PBE+D3(BJ) gives BiSb3Te6 in R3m (biaxially strained by -0.5% in the (0001) plane) an atomic volume of 32 Å³ per atom.